DFT results

Crystal	Symmetry	Case	Functional	Work function φ [eV]
TiCrC	R3m, #160	(11-20) surface plane, t_film = 10.3 Å	DFT (LDA)	3.31